ordered HgS0.5Se0.5 in #156 | DFT-PBEsol | formation energy from the elements: -0.19 eV/atom